Computed values

r2SCAN+rVV10 on r2SCAN geometries predicts that one impact of a neutral 25 eV Ne atom on H-terminated Si(100)-(2×1) (one H per dimer atom) (incident along the normal, on a line that passes 1.92 Å from Si 1.2 Å below the top and 0.14 Å from Si 2.5 Å below the top, slab at 0 K, at the moment of the greatest force on the projectile) (remark: not checked against measurements; one trajectory, not a mean) has an E_pot relative to the resting slab plus the isolated projectile of 15.92 eV.